DFT-HSE06 predicts that the barium–vacancy complex (Ba_Hf–v_O) in monoclinic HfO2 [P21/c, #14] (remark: the host may rearrange around Ba_Hf–v_O(+2); a lower state of Ba_Hf–v_O(+2) may be missing) has a (0/2+) level relative to the valence band maximum of 0.94 eV and a (0/2+) level's depth below the conduction band minimum of 4.75 eV. r2SCAN+rVV10 with HSE06 band edges gives P vacancy in Ba5P2O2 [Ima2] (remark: further charges may be stable) a (+/2+) level relative to the valence band maximum of 0.95 eV, a (+/2+) level's depth below the conduction band minimum of 0.91 eV, a (0/+) level relative to the valence band maximum of 1.52 eV and a (0/+) level's depth below the conduction band minimum of 0.34 eV.